crystal	method	remark	result
surface reaction CH₂CHCH* + O* ⟶ CH₂CCH* + OH* on the Rh(100) slab	rev-vdW-DF2	this method missed its lab check	Ea relative to separately adsorbed reactants 1.21 eV
reaction IrO(EtCp)* → Ir(EtCp)* + O* on Ir(100)	r2SCAN+rVV10//rev-vdW-DF2	this method puts whole depositions too far uphill; an adsorbate's ring lies on the surface, and has nearly left its metal	reaction energy with each species adsorbed separately -0.52 eV